SiH$_{2}$Cl$_{2}$ adsorbate on a C54-type TiSi$_{2}$(111) slab with Si termination and 10.3 preadsorbed CH$_{3}$ per nm², 1.36 nm² cell; RPBE//rev-vdW-DF2 (remark: the same calculation in rev-vdW-DF2 missed its lab check on clean surfaces; the surface itself rearranges; the layer rearranges into a lower form than its reference; an adsorbed state may be short-lived; the layer has a lower arrangement that the search missed; may include a further rebuilding of the surface; it binds differently on the clean surface); change in adsorption energy from the clean surface (positive if weaker) -0.19 eV
orthorhombic molybdenum carbide Mo$_{2}$C (space group Pbcn), vacancy-assisted chromium migration, on Mo's site, paired with a vacancy of Mo, axes a < c < b; optB86b-vdW on r2SCAN geometries; magnetic moment of Cr (in the lowest state) 0.24 μB
antipolar orthorhombic Pbca HfO$_{2}$ with cation fractions of 6.25% aluminum and 6.25% niobium, clamped to the polar phase's (001) plane at 0% biaxial strain, in its own lowest orientation, one quasi-random Hf28Al2Nb2O64 cell; DFT-r2SCAN (remark: not checked against measurements); shortest edge of the pseudocubic cell 4.991 Å; middle edge of the pseudocubic cell 5.017 Å; longest edge of the pseudocubic cell 5.257 Å
hydroxylated m-HfO$_{2}$(-111) with 2.3 terminal and 2.3 bridging OH groups per nm², reaction O-H* + Mn(EtCp)2 → O-Mn(EtCp)* + EtCpH (first ligand exchange), 1.31 nm² cell; ωB97M-V//r2SCAN+rVV10 (remark: not checked against measurements; a bond of the adsorbed molecule has already changed; the gas's spin state is unsure); adsorption energy before reaction (negative if bound) -1.79 eV
Si(110), with one H on each top Si atom, etch step H2O2(g) → H2O (near the surface, with no covalent bond to it) + O (on the site's own Si and its neighbour Si), with the surface's Si-Si parted (the first reaction of H2O2 near the Si-Si back bond of (*Si)(*SiH)2SiF), 1.25 nm² cell; r2SCAN+rVV10 (remark: its k-points omit Γ, so the gap may be too wide); theoretical gap of the thin slab with its surface states (before the step) 2.08 eV; theoretical gap of the thin slab with its surface states (with the products adsorbed) 2.04 eV
boron ad-atom on a single freestanding sheet of 2H-phase MoTe$_{2}$; DFT-HSE06 (remark: the same atoms are lower as another defect; such sites, shapes and spins missed their lab check); net spin moment (charge +1) 0.0 μB; distance from the B atom to its nearest neighbour, Mo (charge +1) 2.08 Å; height of the B atom above the sheet's outer atomic plane (charge +1) 0.23 Å; Bader charge of the B atom (charge +1) -0.28 e; net spin moment (charge 0) 1 μB; distance from the B atom to its nearest neighbour, Mo (charge 0) 2.10 Å
the reaction Mo(NH3)(PF3)2* → Mo(PF3)2* + NH3* on Mo/N-terminated β-Mo2N(001); harmonic transition-state theory on rev-vdW-DF2 (remark: this method missed its lab check on barriers); log10 of the forward rate constant in s⁻¹ (200 °C) 5.6; log10 of the forward rate constant in s⁻¹ (300 °C) 7.0; log10 of the forward rate constant in s⁻¹ (400 °C) 7.9
gaseous [AlH3]2, name: aluminium trihydride dimer; binary-encounter-Bethe (BEB) theory on G0W0 levels//ωB97X-D3(BJ) (remark: not checked against measurements); total electron-impact ionization cross section at 100 eV 7.88 Å²; total electron-impact ionization cross section at 200 eV 5.68 Å²; total electron-impact ionization cross section at 500 eV 3.09 Å²; total electron-impact ionization cross section at 1000 eV 1.81 Å²
OH-terminated amorphous SiO$_{2}$ (4.1 OH nm⁻²), band of the antisymmetric C-H stretch of CH3 bonded to C (2 modes per cell) at the reacting site after the step O-H* + O-Si(nPr)Cl2* → (O)2Si(nPr)Cl* + HCl (earlier: Si(nPr)Cl3 binds at O-H and loses Cl as HCl), 1.5 nm² cell; r2SCAN+rVV10 (remark: such values missed their lab check in r2SCAN+rVV10; one small patch, and a learned potential made the glass; the product may have lower forms); harmonic wavenumber of the band's lowest mode 3093 cm-1; harmonic wavenumber of the band's highest mode 3102 cm-1
Zn$_{2}$SnO$_{4}$ (P$_{4122}$) doped with 3.1×10^21 cm^-3 Al on Zn sites (12.5% substitution), periodic array of neutral dopants, site beside 6 O, at the undoped r2SCAN lattice; DFT-r2SCAN (remark: not checked against measurements); change from spin-orbit coupling in the Fermi level's depth in the band (undoped host with as many electrons in rigid bands) -0.001 eV
hydrogen-containing amorphous carbon (36 at.% H, cell formula C$_{96}$H$_{54}$), reaction C=C + HCl → C(Cl)-CH of one molecule with one C=C bond, at one 1.32 Å bond picked as typical, with the attacked C bonded to 3 C, and the double bond's other C to 3 C at angles of 116° and 126° to the bond, at the transition state; r2SCAN+rVV10 (remark: the glass is a bond-switching model); imaginary wavenumber with the rest of the glass held still 101 cm-1; distance from the attacked C to the double bond's other C 1.49 Å; distance from the attacked C to the molecule's Cl 2.26 Å; distance from the molecule's Cl to the transferred H 2.09 Å; distance from the double bond's other C to the transferred H 1.08 Å
Ni interstitial in a-Al$_{2}$SiO$_{5}$, charge 0, mean over cells; PBEsol on r2SCAN geometries (remark: not checked against measurements; a learned potential made the glass); barrier to migrate 10 Å from its lowest site 1.54 eV